Within PBEsol, Pb substituting for Ag in Y3Ag2Al (P4/mmm) (1 in 8) is found to have a ΔE_sub of -0.31 eV.